Computed values

CdCu6O8 (#225) by DFT (r2SCAN) (remark: the magnetic order is undecided) → magnetization M 0.12 μB per atom
NiB4 (R-3m) by r²SCAN+rVV10 → magnetization M 0.00 μB per atom
V3C (#20) by DFT (r2SCAN) → atomic volume 11.6 Å³/atom
Sc3Zr2N4 (C2/m) by DFT (r2SCAN) → E_surf for the lowest-energy termination of the most easily formed face in the N-rich limit 1.41 J m⁻², electron work function for the energetically most favorable surface orientation and termination in the nitrogen-rich limit 2.82 eV
MgS2C2N2 (#15) by DD-RSH-CAM → theoretical fundamental gap at the DD-RSH-CAM level 5.89 eV
Sn12Au4Ba (#204) by DFT (r2SCAN) → atomic volume 26.6 Å³/atom
Al2Zn2La (#139) by DFT (r2SCAN) → signed spin polarisation of the current (majority +, minority −) 0.00 %, smallest unscreened plasma frequency for any polarisation direction 3.78 eV, plasma frequency maximized over polarization directions 5.17 eV, resistivity scaling figure of merit ρ_0 × λ 17.6 10⁻¹⁶ Ω m², ρ × λ (best axis) 15.8 10⁻¹⁶ Ω m², ρλ along the worst axis 22.7 10⁻¹⁶ Ω m²
Ir8Fe3 (#12) by DFT (r2SCAN) → enthalpy of formation -0.07 eV per atom
Sn4Zr3Sb2 (#5) by DFT (r2SCAN) → density 8.03 g/cm3, energy relative to competing phases 20 meV per atom, atomization energy per atom 4.38 eV per atom, Fermi-level density of states 0.33 per eV per atom
wurtzite-derived BeSiN2 (100) surface by DFT (r2SCAN) → E_surf 2.62 J m⁻²
antiperovskite CdNi3N by DFT (r2SCAN) → magnetization M 0.00 μB per atom
Nd3P2Te (10-12) surface (#164) by DFT (r2SCAN) → E_surf 0.67 J m⁻²